Calculated properties

[PBEsol+D3] orthorhombic silicon diarsenide, 2D sheet, 2-layer stack: calculated lowest direct bandgap = 1.175 eV
[r²SCAN+rVV10] cobalt iodide CoI3 (C2/m), 2D sheet, 2-layer stack: mean nearest-neighbour distance = 2.590 Å, thickness between the outermost atoms = 9.448 Å, average interlayer spacing = 6.504 Å
[GGA-PBEsol] lead cadmium sulfide Pb5CdS6 (P-3m1), (10-10)-oriented surface, 10.7 Å thick film: specific surface energy = 0.48 J m-2
[r²SCAN+D3(BJ)] yttrium scandium aluminum nitride YSc4AlN6 (Pmm2): calculated largest gap near EF = 0.543 eV, calculated energy gap between occupied and unoccupied states = 0.543 eV